First-principles data

According to r²SCAN with semicore states, an O atom (bonded to 4 In at 2.11 to 2.50 Å) in InGaZnO4 in a low-density amorphous state at 5.24 g/cm³ (non-defective cell, melt-quench realization 2) (remark: such values missed their lab check; a learned potential made the glass) has an oxygen-17 quadrupolar coupling C_Q of 3.14 MHz.
At the LAK on r²SCAN geometries level, an O atom (bonded to 2 In and 2 Zn; 3.63 Å from the defect) at interstitial H (charge +1; as a hydroxyl; nearest metals Zn at 2.4 Å, In at 2.5 Å, In at 2.6 Å, In at 2.7 Å and In at 2.7 Å) in amorphous phase of In-Ga-Zn-O with 4:1:1 cation stoichiometry (remark: such values missed their lab check; a learned potential made the glass) shows an oxygen-17 quadrupolar coupling C_Q of 1.97 MHz.
At the r²SCAN level, an O atom (bonded to 2 Ga and 1 Zn; 3.95 Å from the defect) at an O vacancy holding two H (charge +2; as one H on metal and a hydroxyl; the missing O was bonded to 1 Ga and 3 Zn; nearest metals Ga at 1.8 Å, Zn at 2.1 Å, Zn at 2.3 Å, Zn at 2.8 Å and Zn at 3.3 Å) in amorphous phase of In-Ga-Zn-O with 1:3:6 cation stoichiometry (remark: such values missed their lab check; a learned potential made the glass; the structure isn't a minimum in HSE06) shows an oxygen-17 quadrupolar coupling C_Q of 5.00 MHz and an asymmetry parameter η of the electric field gradient tensor of 0.39.
At the r²SCAN level, an O atom (bonded to 3 Ga at 1.87 to 2.03 Å) in amorphous In-Ga oxide (In:Ga = 1:5) (defect-free, quenched sample 1) (remark: such values missed their lab check; a learned potential made the glass) shows an oxygen-17 quadrupolar coupling C_Q of 6.27 MHz and an asymmetry parameter η of the electric field gradient tensor of 0.64.
At the r²SCAN level, an O atom (bonded to 2 In and 2 Zn; 3.09 Å from the defect) at interstitial H (charge +1; as a hydroxyl; nearest metals In at 2.5 Å, Zn at 2.7 Å, In at 2.8 Å, Ga at 2.9 Å and In at 3.1 Å) in amorphous phase of In-Ga-Zn-O with 2:1:2 cation stoichiometry (remark: such values missed their lab check; a learned potential made the glass) shows an oxygen-17 quadrupolar coupling C_Q of -2.65 MHz and an asymmetry parameter η of the electric field gradient tensor of 0.49.
At the r²SCAN level, an O atom (bonded to 1 In, 1 Ga and 1 Zn at 1.81 to 2.17 Å) in amorphous In-Ga-Zn oxide (In:Ga:Zn = 1:3:2) (defect-free, quenched sample 7) (remark: such values missed their lab check; a learned potential made the glass) shows an oxygen-17 quadrupolar coupling C_Q of 4.69 MHz and an asymmetry parameter η of the electric field gradient tensor of 0.75.
According to LAK on r²SCAN geometries, an O atom (bonded to 3 In and 1 Zn; 3.89 Å from the defect) at interstitial H (charge -1; as H on metal; nearest metals In at 1.7 Å, Zn at 2.4 Å, Zn at 2.4 Å, Zn at 2.5 Å and In at 2.8 Å) in amorphous In-Ga-Zn oxide (In:Ga:Zn = 3:1:2) (remark: such values missed their lab check; a learned potential made the glass; usually not the lowest form at this charge) has an oxygen-17 quadrupolar coupling C_Q of 1.00 MHz.
At the LAK on r²SCAN geometries level, an O atom (bonded to 3 Ga; 3.59 Å from the defect) at an O vacancy (charge 0; the missing O was bonded to 3 Ga; nearest metals Ga at 1.6 Å, Ga at 1.6 Å, Ga at 2.4 Å, Ga at 3.2 Å and Zn at 3.4 Å) in amorphous In-Ga-Zn oxide (In:Ga:Zn = 1:2:1) (remark: such values missed their lab check; a learned potential made the glass) shows an oxygen-17 quadrupolar coupling C_Q of 5.70 MHz.
At the HSE06 on r²SCAN geometries level, an O atom (bonded to 2 Ga and 1 Zn; to 2 Ga and 2 Zn without the defect; 2.71 Å from the defect) at an O vacancy holding two H (charge 0; as two H on metals; the missing O was bonded to 2 Ga and 1 Zn; nearest metals Ga at 1.7 Å, Zn at 1.9 Å, Ga at 2.9 Å, Zn at 3.4 Å and Zn at 3.6 Å) in amorphous Ga-Zn oxide (Ga:Zn = 1:5) (remark: such values missed their lab check; a learned potential made the glass; includes a lasting rearrangement of the glass) shows an oxygen-17 quadrupolar coupling C_Q of 5.96 MHz.
According to r²SCAN, an O atom (bonded to 4 In; 3.79 Å from the defect) at an O vacancy holding two H (charge 0; as two H on metals; the missing O was bonded to 4 In; nearest metals In at 1.8 Å, In at 2.4 Å, In at 2.5 Å, In at 3.1 Å and In at 3.7 Å) in a-In2O3 (remark: such values missed their lab check; a learned potential made the glass) has an oxygen-17 quadrupolar coupling C_Q of -2.71 MHz and an asymmetry parameter η of the electric field gradient tensor of 0.37.
At the HSE06 on r²SCAN geometries level, an O atom (bonded to 2 In and 1 Zn; 2.72 Å from the defect) at an O vacancy (charge +2; the missing O was bonded to 2 In and 1 Zn; nearest metals Zn at 2.1 Å, In at 2.2 Å, In at 2.3 Å, In at 3.3 Å and Zn at 3.5 Å) in amorphous phase of In-Ga-Zn-O with 2:1:3 cation stoichiometry (remark: such values missed their lab check; a learned potential made the glass) shows an oxygen-17 quadrupolar coupling C_Q of 6.14 MHz.
According to LAK on r²SCAN geometries, an O atom (bonded to 2 In and 2 Zn; 2.82 Å from the defect) at an O vacancy holding one H (charge -1; as H on metal; the missing O was bonded to 1 In and 3 Zn; nearest metals Zn at 1.8 Å, Zn at 2.1 Å, In at 2.2 Å, Zn at 2.4 Å and Zn at 3.3 Å) in a-InZnO (In:Zn = 1:1) (remark: such values missed their lab check; a learned potential made the glass; it may ionize in a larger cell; metals trap two of the electrons, and in HSE06 such forms are almost never as stable as charge +1) has an oxygen-17 quadrupolar coupling C_Q of -2.58 MHz.
According to LAK on r²SCAN geometries, an O atom (bonded to 4 Zn; 3.82 Å from the defect) at an O vacancy holding two H (charge +2; as one H on metal and a hydroxyl; the missing O was bonded to 2 Ga and 1 Zn; nearest metals Ga at 1.8 Å, Ga at 1.9 Å, Zn at 2.3 Å, Zn at 2.7 Å and Zn at 3.6 Å) in a-GaZnO (Ga:Zn = 1:2) (remark: such values missed their lab check; a learned potential made the glass; the sign means little, as η is near 1) has an oxygen-17 quadrupolar coupling C_Q of -2.69 MHz.
At the LAK on r²SCAN geometries level, an O atom (bonded to 2 Ga; to 3 Ga without the defect; 1.70 Å from the defect) at interstitial H (charge -1; as a hydroxyl; nearest metals Zn at 2.3 Å, Zn at 2.4 Å, In at 2.5 Å, Ga at 2.6 Å and Ga at 2.8 Å) in amorphous phase of In-Ga-Zn-O with 1:1:2 cation stoichiometry (remark: such values missed their lab check; a learned potential made the glass; it may ionize in a larger cell; metals trap two of the electrons, and in HSE06 such forms are almost never as stable as charge +1) shows an oxygen-17 quadrupolar coupling C_Q of -4.26 MHz.
At the r²SCAN level, an O atom (of a hydroxyl; neighbours Ga at 1.96 Å (which has 4 O), In at 2.27 Å (6 O), In at 2.30 Å (6 O); H at 1.001 Å; 1.0 Å from the defect) at interstitial H (charge +1; as a hydroxyl; nearest metals Zn at 2.4 Å, In at 2.6 Å, Ga at 2.6 Å, In at 2.8 Å and In at 3.1 Å) in amorphous phase of In-Ga-Zn-O with 5:1:3 cation stoichiometry (remark: such values missed their lab check; a learned potential made the glass) shows an oxygen-17 quadrupolar coupling C_Q of -4.85 MHz and an asymmetry parameter η of the electric field gradient tensor of 0.18.
According to r²SCAN, an O atom (bonded to 3 In and 1 Zn at 1.93 to 2.49 Å) in amorphous phase of In-Ga-Zn-O with 2:1:1 cation stoichiometry (non-defective cell, melt-quench realization 2) (remark: such values missed their lab check; a learned potential made the glass) has an oxygen-17 quadrupolar coupling C_Q of 1.77 MHz and an asymmetry parameter η of the electric field gradient tensor of 0.50.